Task: estimate the HSE06 result for HfSTe [No. 186] (remark: doubtful).
Answer: calculated VBM–CBM gap 0.32 eV